r²SCAN+rVV10 run on Cu(110) (Fm-3m)/InAs(110) (F-43m) (remark: this method failed a lab check: work of separation) finished: work of separation = 1.93 J/m²
r²SCAN+rVV10 with HSE06 band edges run on Ti2AlC(0001) (P6_3/mmc)/AlInP2(112) (P-4m2) [zincblende (110)] interface (remark: this method failed a lab check: a barrier's change between two metals on one substrate) finished: electron barrier = 0.80 eV, hole barrier = 1.38 eV
r²SCAN+rVV10 run on NbC(100) (Fm-3m)/TiAl3(001) (I4/mmm) finished: work of separation = 2.84 J/m², shortest distance across = 2.14 Å, contact potential = -0.65 eV
r²SCAN+rVV10 with HSE06 band edges run on P42/mnm TiO2(101) on P-31m SrSb2O6(11-20) finished: valence offset (film less substrate) = 2.03 eV, conduction offset (film less substrate) = 0.55 eV